Task: estimate the LDA result for Ni₂AuCd intermetallic (P4/mmm) (under uniaxial strain of -1% in the [100] direction).
Answer: density of states within about 0.2 eV of the Fermi level 0.820 states/eV per atom, mean Fermi velocity 3.271 10⁵ m/s, energy relative to the unstrained cell 0.342 meV/atom and uniaxial stress, positive in tension -0.510 GPa

Q: What does rVV10 give for ScGe₂BiSe₅ (P3m1)?
A: The density of states within about 0.2 eV of the Fermi level is 0.253 states/eV per atom, the shear modulus (Hill average) is 16.68 GPa, the Young's modulus (Hill average) is 42.80 GPa, the elastic constant C11 is 68.06 GPa, the elastic constant C12 is 27.21 GPa and the elastic constant C13 is 19.97 GPa.

Q: What does AM05+SOC give for V3WSi2C2 (P3m1)?
A: The density of states within about 0.2 eV of the Fermi level is 0.605 states/eV per atom.

Task: estimate the r2SCAN result for TiNbRu2 (P4/mmm).
Answer: density of states within about 0.2 eV of the Fermi level 0.950 states/eV per atom and mean Fermi velocity 3.340 10⁵ m/s

Q: What does PBEsol give for TaNi₄Ga intermetallic (F4̄3m)?
A: The density of states within about 0.2 eV of the Fermi level is 0.906 states/eV per atom, the shear modulus (Hill average) is 88.74 GPa, the Young's modulus (Hill average) is 235.2 GPa, the elastic constant C11 is 312.3 GPa, the elastic constant C12 is 180.7 GPa and the elastic constant C44 is 108.4 GPa.

Task: estimate the r2SCAN+rVV10 result for Ti₄InC₂S (P6̄m2).
Answer: density of states within about 0.2 eV of the Fermi level 0.262 states/eV per atom

Task: estimate the r2SCAN result for RuCoNiAl3 (P4mm) (-2% biaxial strain in the (001) plane).
Answer: density of states within about 0.2 eV of the Fermi level 0.342 states/eV per atom, Drude plasma energy (mean over directions) 4.136 eV, Drude plasma energy (in the basal plane) 4.428 eV, resistivity times mean free path, ρλ (mean over directions) 16.02 10⁻¹⁶ Ω m², resistivity times mean free path, ρλ (in the basal plane) 13.40 10⁻¹⁶ Ω m² and resistivity times mean free path, ρλ (along c) 26.34 10⁻¹⁶ Ω m²

Task: estimate the PBEsol result for Sr4Pt (P2/m) (on the lattice of Ba4Pt).
Answer: density of states within about 0.2 eV of the Fermi level 0.735 states/eV per atom

Task: estimate the rVV10 result for ScAlSn intermetallic (I4/mmm).
Answer: density of states within about 0.2 eV of the Fermi level 0.486 states/eV per atom

Task: estimate the TPSS result for the titanium telluride TiTe (Pnma).
Answer: density of states within about 0.2 eV of the Fermi level 0.723 states/eV per atom

Task: estimate the PBEsol result for the hafnium tungsten nitride Hf₃WN₄ (Cmmm).
Answer: density of states within about 0.2 eV of the Fermi level 0.308 states/eV per atom, shear modulus (Hill average) 167.7 GPa, Young's modulus (Hill average) 425.5 GPa, Poisson's ratio (Hill average) 0.268, longitudinal speed of sound in a polycrystal 6.019 km/s and transverse speed of sound in a polycrystal 3.386 km/s

Q: What does PBEsol give for Ti₂Al intermetallic (P6₃/mmc)?
A: The density of states within about 0.2 eV of the Fermi level is 1.127 states/eV per atom, the Drude plasma energy (mean over directions) is 3.291 eV, the Drude plasma energy (in the basal plane) is 3.006 eV, the Drude plasma energy (along c) is 3.797 eV, the resistivity times mean free path, ρλ (mean over directions) is 11.93 10⁻¹⁶ Ω m² and the resistivity times mean free path, ρλ (in the basal plane) is 13.57 10⁻¹⁶ Ω m².

Task: estimate the TM result for Hf₂PtPd intermetallic (Cmmm) (lattice parameters set to Ti₂PtPd values).
Answer: density of states within about 0.2 eV of the Fermi level 0.685 states/eV per atom and mean Fermi velocity 6.064 10⁵ m/s

Task: estimate the r2SCAN result for Zr3CoNi2Al3 (P-62m).
Answer: density of states within about 0.2 eV of the Fermi level 0.630 states/eV per atom

Task: estimate the HSE06 result for TiN (P-62m) (on the lattice of TiO).
Answer: density of states within about 0.2 eV of the Fermi level 0.303 states/eV per atom

Task: estimate the HSE06 result for Nb2Co (I4/mcm) (+1.5% biaxial strain in the (110) plane).
Answer: density of states within about 0.2 eV of the Fermi level 0.601 states/eV per atom, energy relative to the unstrained cell 3.575 meV/atom and mean in-plane stress, positive in tension 2.406 GPa

Task: estimate the r2SCAN+rVV10 result for beta-MnB.
Answer: density of states within about 0.2 eV of the Fermi level 0.213 states/eV per atom, spin polarisation near the Fermi level -20.92 % and largest spin moment on one atom 2.224 μB

Task: estimate the LDA result for Zr₂Ir intermetallic (I4/mcm).
Answer: density of states within about 0.2 eV of the Fermi level 1.198 states/eV per atom

Q: What does WC give for Mo₃Zn intermetallic (Pm3̄n) (remark: doubtful: the average over energy may be far from the value at the Fermi level itself, and can even change the other way)?
A: The density of states within about 0.2 eV of the Fermi level is 0.665 states/eV per atom.

Task: estimate the r2SCAN result for BaRhGa₃ intermetallic (I4mm).
Answer: density of states within about 0.2 eV of the Fermi level 0.558 states/eV per atom, Drude plasma energy (mean over directions) 4.934 eV, Drude plasma energy (in the basal plane) 5.411 eV, Drude plasma energy (along c) 3.804 eV, resistivity times mean free path, ρλ (mean over directions) 12.68 10⁻¹⁶ Ω m² and resistivity times mean free path, ρλ (in the basal plane) 10.30 10⁻¹⁶ Ω m²

Task: estimate the MS0 result for PdNiGaAl intermetallic (P4mm).
Answer: density of states within about 0.2 eV of the Fermi level 0.352 states/eV per atom and mean Fermi velocity 7.972 10⁵ m/s

Q: What does HSE06 give for WV₂ intermetallic (Fd3̄m)?
A: The density of states within about 0.2 eV of the Fermi level is 0.362 states/eV per atom.

Task: estimate the HSE06 result for the tantalum silver germanide TaAgGe₂ (P4/nmm).
Answer: density of states within about 0.2 eV of the Fermi level 0.273 states/eV per atom, shear modulus (Hill average) 58.27 GPa, Young's modulus (Hill average) 153.7 GPa, elastic constant C11 219.7 GPa, elastic constant C12 156.8 GPa and elastic constant C13 89.16 GPa

Task: estimate the LDA result for Sr₂LaNi intermetallic (P4mm) (lattice parameters set to Ca₂LaNi values).
Answer: density of states within about 0.2 eV of the Fermi level 0.859 states/eV per atom and mean Fermi velocity 2.552 10⁵ m/s